First-principles data

## Cs2SrSnGeS4 (space group Cm)
mBJ results
calculated energy band gap: 1.5 eV

## MoAu5 (space group P-62m), -1% (0001) biaxial strain
EAM (force field) results
strain energy: 2.395 meV per atom
mean in-plane normal stress in the tension-positive convention: -2.291 GPa

## AlN (space group F-43m)
PBEsol results
electron effective mass m*: 0.37 m0

## CeLi2Au3 (space group P4/mmm)
PBEsol results
softest optical mode frequency at q = 0 (negative if unstable): 55.75 cm-1

## InZrN2 (space group Imma)
r2SCAN results
electronic density of states near the Fermi level (within about 0.4 eV): 0.278 states/eV per atom
energy difference ΔE with respect to the P4/mmm ordered configuration: 12.47 meV per atom

## Ag2ZnSnS3Te (space group Cm), strained +1.5% in shear between [100] and [010]
MACE-MPA-0 (machine-learned potential) results
strain energy: 0.112 meV per atom
shear stress: 0.094 GPa

## CsCl-type PuS
LDA results
electronic density of states near the Fermi level (within about 0.2 eV): 2.073 states/eV per atom
avg. Fermi velocity v_F: 1.324 10⁵ m/s
spin polarization near the Fermi level: 84.06 %
modulus of rigidity (Hill average): 54.25 GPa
polycrystalline Young's modulus (Hill): 139.7 GPa
elastic tensor component C11: 177.5 GPa

## Sc2Al3SiGe (space group P-1), +3% (001) biaxial strain
PBEsol results
calculated energy band gap: 0.0 eV

## AgBC4PN3 (space group R3m), +1.2% uniaxial strain parallel to [11-20]
HSE06+BSE results
binding energy E_b of the lowest-energy direct exciton: 2.869 eV
lowest optically allowed excitonic transition energy: 3.628 eV

## Nb3MoRu2 (space group P4/mmm), -1% (001) biaxial strain
r2SCAN results
a-axis lattice constant: 3.156 Å
c: 9.586 Å
mass density: 10.03 g cm⁻³
average nearest-neighbour interatomic distance: 2.723 Å
shortest Mo–X distance (X in the first shell): 2.725 Å
longest center-to-vertex distance in the Mo coordination polyhedron: 2.725 Å

## CsCuC2 (space group P4/mmm)
HSE06 results
ΔE_f: 0.2 eV atom⁻¹

## InBi (space group P4/nmm), -3.6% biaxial strain parallel to (100), zero out-of-plane strain
PBEsol results
remark: doubtful
electronic density of states near the Fermi level (within about 0.2 eV): 0.287 states/eV per atom
avg. Fermi velocity v_F: 6.721 10⁵ m/s
strain energy: 23.69 meV per atom

## Hg2Mg4SeTe5 (space group P3m1)
PBEsol results
ΔE_f: -0.6 eV atom⁻¹

## Zr2B3 (space group Cmcm), -1% uniaxial strain along [001]
HISS results
calculated energy band gap: 0.0 eV

## Pd4B (space group R-3m)
r2SCAN results
mass density: 10.47 g cm⁻³
average nearest-neighbour interatomic distance: 2.243 Å
a-axis lattice constant: 5.582 Å
c: 15.39 Å
Pd-site bond distance averaged over the first neighbor shell: 2.553 Å

## La2CuP2O (space group C2/m), -1.5% biaxial strain in the (001) plane
SOGGA results
calculated energy band gap: 0.0 eV